Computed values

Calculations on the band of the symmetric O-H stretch of hydrogen-bonded OH2 bonded to Zn (4 modes per cell) on hydroxylated wurtzite ZnO(10-10), with 3.0 terminal OH, 3.0 bridging OH and 3.0 H2O per nm² (1.3 nm² cell) with r2SCAN+rVV10 yield an average length of the bonds undergoing the stretching vibration of 1.004 Å, a bond-parallel Cartesian force constant k∥ between the two bonded atoms of 32.2 eV/Å² and a HB length (H...O) of 1.68 Å.
Calculations on the band of the symmetric C-H stretch of CH3 bonded to N (4 modes per cell) at the reacting site before the step O-Hf(C5H5)(NMe2)2* → O-HfH(C5H5)(NMe2)* + MeN=CH2 (earlier: HfCp(NMe2)3 binds at O-H and loses NMe2 as HNMe2) on hydroxylated α-cristobalite SiO2(101) (single silanols, 4.9 OH/nm²) (supercell cross-section 1.6 nm²) with rev-vdW-DF2 yield an average length of the bonds undergoing the stretching vibration of 1.109 Å.
Calculations on the band of the antisymmetric N-H stretch of NH2 bonded to Si (the lower in wavenumber of 2 such; one mode per cell) at the reacting site after the step N-H* + MoO2Cl2 → N-MoO2Cl* + HCl on dimerized Si(100)-(2×1) slab with one Si–NH2 and one Si–H bond per dimer (all Si–NH2 on the same side of the row) (supercell cross-section 1.2 nm²) with DFT (PBEsol) (remark: the product may have lower forms) yield an average length of the bonds undergoing the stretching vibration of 1.026 Å.
With rev-vdW-DF2, we obtain for the band of the antisymmetric Mo-Cl stretch of Cl bonded to Mo (mixed with the skeletal bend at Mo bonded to three Cl and two N; skeletal bend at Si bonded to four N; one mode per cell) at the reacting site after the step N-MoCl4* + NH3 → N-MoCl3(NH2)* + HCl (earlier: MoCl5 binds at N-H and loses Cl as HCl; one surface proton had also moved) on β-Si3N4(0001) with 6.0 NH2/nm² and 6.0 NH/nm² (supercell cross-section 1.5 nm²) (remark: the product may have lower forms) an average length of the bonds undergoing the stretching vibration of 2.379 Å.
Calculations on the band of the Ge-H stretch of GeH bonded to three Ge (one mode per cell) at the reacting site before the step I* + H* → HI(g) (at facing atoms of two dimer rows (Ge-I and Ge-H)) on otherwise uncovered (001) face of germanium in its 2×1 reconstruction (supercell cross-section 2.6 nm²) with rev-vdW-DF2 yield an average length of the bonds undergoing the stretching vibration of 1.553 Å.